Calculated properties

| compound | case | theory | remark | initial-state Zn 1s binding-energy shift (relative to its element's mean in the defect-free film) [eV] | initial-state Zn 1s binding-energy shift (relative to the same atom without the defect) [eV] |
|---|---|---|---|---|---|
| amorphous InGaZnO4 (a-InGaZnO4) | Zn atom (bonded to 5 O; 3.56 Å from the defect) at interstitial H (charge -1; as a hydroxyl; nearest metals Zn at 2.5 Å, Zn at 2.5 Å, Ga at 2.7 Å, In at 2.9 Å and Ga at 3.0 Å) | r2SCAN meta-GGA | not checked against measurements; a learned potential made the glass; it may ionize in a larger cell; metals trap two of the electrons, and in HSE06 such forms are almost never as stable as charge +1; without the cell's charged background, about 0.2 eV higher per unit of positive charge; with the core hole its sign may differ | -0.34 | 0.11 |